BiCuO2 (space group #11) was studied in r2SCAN+rVV10, where its one-dimensional r.m.s. amplitude of vibration of bismuth atoms at 298 K equals 0.089 Å, its one-dimensional r.m.s. amplitude of vibration of copper atoms at 298 K equals 0.103 Å and its one-dimensional r.m.s. amplitude of vibration of oxygen atoms at 298 K equals 0.100 Å.
Within r2SCAN meta-GGA, BaB2S3O13 (space group #62) is found to have a one-dimensional r.m.s. amplitude of vibration of barium atoms at 298 K of 0.092 Å, a one-dimensional r.m.s. amplitude of vibration of boron atoms at 298 K of 0.092 Å, a one-dimensional r.m.s. amplitude of vibration of sulfur atoms at 298 K of 0.088 Å and a one-dimensional r.m.s. amplitude of vibration of oxygen atoms at 298 K of 0.115 Å.
CHN5O3 (space group #9) was studied in r2SCAN+rVV10, where its one-dimensional r.m.s. amplitude of vibration of carbon atoms at 298 K equals 0.129 Å, its one-dimensional r.m.s. amplitude of vibration of hydrogen atoms at 298 K equals 0.184 Å, its one-dimensional r.m.s. amplitude of vibration of nitrogen atoms at 298 K equals 0.137 Å and its one-dimensional r.m.s. amplitude of vibration of oxygen atoms at 298 K equals 0.161 Å.
SrScRuO6 (space group #149) was studied in r2SCAN meta-GGA, where its one-dimensional r.m.s. amplitude of vibration of strontium atoms at 298 K equals 0.103 Å, its one-dimensional r.m.s. amplitude of vibration of scandium atoms at 298 K equals 0.111 Å, its one-dimensional r.m.s. amplitude of vibration of ruthenium atoms at 298 K equals 0.086 Å and its one-dimensional r.m.s. amplitude of vibration of oxygen atoms at 298 K equals 0.112 Å.